formula; symmetry; case; functional; remark; result
X1 phase Y2SiO5; -; -; DFT (r2SCAN); -; "shortest Si–O bond length 1.59 angstrom; shortest Y–O bond length 2.23 angstrom"
IrTe6Br3; R-3c; Se on Br's site; r²SCAN+rVV10 with HSE06 band edges; further charges may be stable; "ε(0/−) − E_v 0.55 eV; E_c − ε(0/−) 1.11 eV"
MnIr5Al4; #123; (100) facet, terminated by MnAl4 over 5 Ir; DFT (r2SCAN); -; vacuum work function 3.85 eV
Mg3VO4; #13; (10-1) facet, terminated by Mg3VO4 over Mg3VO4; r²SCAN+U; -; γ_surf 1.19 J m⁻²
SiSeS; #65; N_Se center; r²SCAN+rVV10 with HSE06 band edges; further charges may be stable; "ε(0/−) − E_v 1.03 eV; E_c − ε(0/−) 2.01 eV"
CsMgH3; #166; Sc_Mg center, 6c site (0, 0, 0.38), in equilibrium with the host's decomposition products; r²SCAN with HSE06 band edges; -; midgap formation energy 0.52 eV
tetragonal BaTiO3; #99; (100) facet, terminated by a half-occupied layer of TiO2 over BaO, from the bulk band edges; DFT (r2SCAN); -; IP 5.88 eV
Ca5(AsO4)3F; P-1; (001) surface, ending in CaF over As; DFT (r2SCAN); -; γ_surf 1.69 J m⁻²
HgIn4As4Se; #160; F_Se center, under the most favorable growth conditions for the defect; r²SCAN+rVV10 with HSE06 band edges; -; "ΔE_f(q = +1) with the Fermi energy at the VBM 0.60 eV; ΔE_f(q = 0) with the Fermi energy at the VBM 0.90 eV"
beta-Si3N4; #176; C_Si–V_Si complex; hybrid DFT (HSE06); "C_Si–v_Si(+2) can rearrange into a lower defect; the host may rearrange around C_Si–v_Si(+2); C_Si–v_Si can rearrange into a lower defect; shallow levels aren't counted"; q_max (most positive stable charge) 2 e
BaMgInAl2; #44; (011) facet, terminated by a half-occupied layer of Ba over Mg; DFT (r2SCAN); -; vacuum work function 2.55 eV
Sr6Se5S; C2/m; (010) surface, ending in Sr2Se2 over Sr2SeS, from the bulk band edges; hybrid DFT (HSE06); -; E_vac − E_CBM 2.16 eV
GeSb4S7; #11; self-trapped hole (STH); r²SCAN+rVV10; no self-trapped carrier was found; self-trapping energy E_ST 0.00 eV
BaCaZn; #63; -; r²SCAN+rVV10; -; "first-neighbor distance r(Zn–Zn) 2.61 angstrom; shortest Ca–Zn bond length 3.12 angstrom; shortest Ba–Zn bond length 3.46 angstrom"
FeCoB; #69; (111) facet, terminated by Fe over B; DFT (r2SCAN); -; mean tensile surface stress (τ_11 + τ_22)/2 2.7 N/m
SrCuSF; #129; (100) facet, terminated by SrCuSF over SrCuSF, from the bulk band edges; hybrid DFT (HSE06); -; IP 4.14 eV
η-AuSn4; #68; cobalt dissolved at low concentration; DFT (r2SCAN); it replaces Au; "solution energy referenced to the solute chemical potential at saturation 0.00 eV; ΔV -15.1 Å³ per solute atom"
AgCuNi2F8; #65; (110) facet, terminated by 2 F over AgCu; DFT (r2SCAN); -; vacuum work function 7.57 eV
Cu2Hg0.25Mn0.75SnS4; #121; random substitutional alloy; DFT (r2SCAN); -; volume 20.6 Å³/atom
NdOCl; P4/nmm; Mg on Nd's site; r²SCAN with HSE06 band edges; further charges may be stable; "number of unpaired spins in the +2 charge state (4f electrons not counted) 1; number of unpaired spins in the 0 charge state (4f electrons not counted) 1; number of unpaired spins in the -1 charge state (4f electrons not counted) 0.00"
Ti2FeSi2; #12; (20-1) facet, terminated by Ti over Si, Ti and Si; DFT (r2SCAN); -; sphere-integrated magnetisation of the outermost iron atoms 1.66 Bohr magnetons
ZnAlPSe; #160; V_Zn center; r²SCAN with HSE06 band edges; further charges may be stable; "ZPL of the conduction-band-to-defect transition (initial charge state -1) 1.41 eV; relaxation energy for electron capture in charge state -1 0.47 eV; avg. phonon energy (e⁻ capture at q = -1) 34 meV; lower bound on the Huang–Rhys factor S for electron capture in charge state -1 13.8; classical CC-diagram barrier to nonradiative electron trapping by a defect of charge -1 0.48 eV; peak emission energy E_em for electron capture at charge -1 (if radiative) 0.94 eV"
CaV4O6; #63; (130) facet, terminated by a half-occupied layer of CaO over O; DFT (r2SCAN); -; "perpendicular relaxation of the outermost oxygen atoms away from the slab's central plane 0.00 angstrom; perpendicular relaxation of the outermost calcium atoms away from the slab's central plane -0.09 angstrom"
Eu5Zr3S12; #189; (Eu_Zr + Zr_Eu) defect complex, charge: 0; DFT (r2SCAN); -; close anti-site pair energy 1.44 eV